DFT results

Q: What does r2SCAN give for Zr8MoSn2 in Immm?
A: The Js is 0.023 T and the spin polarization at EF is -10 %.

Q: What does r2SCAN give for monoclinic ZnBeS₂ in Cm?
A: The Zn 3d electron count per atom (filled states) is 10, the zinc 3d band centre (filled states only, valence band top at zero) is -6.20 eV, the S 3p electron count per atom (filled states) is 4.9 and the sulfur 3p band centre (filled states only, valence band top at zero) is -2.79 eV.

Q: What does r2SCAN give for tetragonal Ca₂AgAu₄Sn₃ in P4̄m2?
A: The electronic DOS at the Fermi energy is 0.37 per eV per atom.

Task: estimate the r2SCAN+rVV10 result for monoclinic MnTeS₄ in P2/m.
Answer: average partial charge on manganese by Bader partitioning 1.32 e, average partial charge on tellurium by Bader partitioning 1.27 e and average partial charge on sulfur by Bader partitioning -0.65 e

Task: estimate the r2SCAN result for rhombohedral diytterbium trisulfide (Yb₂S₃) in R3̄c.
Answer: E_form -2.0 eV per atom

Task: estimate the r2SCAN+U result for GdYCr2O8 in I-4m2.
Answer: avg. Bader vol. (Gd) 13.8 Å3, avg. Bader vol. (Y) 12.0 Å3, avg. Bader vol. (Cr) 7.6 Å3 and avg. Bader vol. (O) 14.9 Å3

Q: What does r2SCAN give for hexagonal CeAgGe in P6₃mc?
A: The shear modulus of elasticity is 43.4 GPa, the Young's modulus is 109 GPa, the Poisson's ratio is 0.25, the density is 7.67 g cm⁻³, the modulus of hydrostatic compression is 69.5 GPa and the universal anisotropic index is 0.39.

Task: estimate the r2SCAN result for orthorhombic PuRuB₄ in Pbam.
Answer: avg. Bader vol. (Pu) 16.3 Å3, avg. Bader vol. (Ru) 13.4 Å3 and avg. Bader vol. (B) 7.9 Å3

Task: estimate the r2SCAN+rVV10 result for C15H13BrO5S in P-1.
Answer: effective mass of holes in a direction inclined at 4° to [11̄0] 1.8 m_0 and effective mass of holes in a direction inclined at 14° to [110] 12 m_0

Task: estimate the r2SCAN result for trigonal AgPt₂S₃ in P3̄m1.
Answer: shear modulus of elasticity 24.2 GPa, Young's modulus 65.2 GPa, Poisson's ratio 0.35, density 8.78 g cm⁻³, modulus of hydrostatic compression 66.2 GPa and universal anisotropic index 2.0

Task: estimate the r2SCAN result for YMgPtAu in F-43m.
Answer: Y 4d electron count per atom (filled states) 2.4, EF-referenced center of mass of the occupied Y 4d partial DOS -2.96 eV, Pt 5d electron count per atom (filled states) 9.2, EF-referenced center of mass of the occupied Pt 5d partial DOS -3.06 eV, Au 5d electron count per atom (filled states) 9.7 and EF-referenced center of mass of the occupied Au 5d partial DOS -5.10 eV

Q: What does r2SCAN+rVV10 give for C12H22B12Cl12N4 in P-1?
A: The energy above hull (E_hull) is 157 meV atom⁻¹, the E_coh is 4.56 eV per atom and the density is 1.66 g cm⁻³.

Q: What does r2SCAN give for orthorhombic BaMgPtGa₂ in Imm2?
A: The L* is 83, the a* value is -3, the yellowness (b*) is 12 and the C*ab is 12.

Q: What does r2SCAN give for monoclinic Zn₂HfF₈ in C2/m?
A: The me* is 0.60 m_0.

Task: estimate the r2SCAN result for Ba2PdPt3As4 in P-4m2.
Answer: Ba 5p electron count per atom (filled states) 6.0, EF-referenced center of mass of the occupied Ba 5p partial DOS -13.11 eV, Pd 4d electron count per atom (filled states) 9.3, EF-referenced center of mass of the occupied Pd 4d partial DOS -2.94 eV, Pt 5d electron count per atom (filled states) 9.0 and EF-referenced center of mass of the occupied Pt 5d partial DOS -3.50 eV

Q: What does r2SCAN give for cubic CrRhAl₂ in Fm3̄m?
A: The absorptive part of the interband relative permittivity at 0.5 eV is 16, the absorptive part of the interband relative permittivity at 0.75 eV is 15, the absorptive part of the interband relative permittivity at 1 eV is 17, the absorptive part of the interband relative permittivity at 1.25 eV is 15, the absorptive part of the interband relative permittivity at 1.5 eV is 14 and the absorptive part of the interband relative permittivity at 2 eV is 12.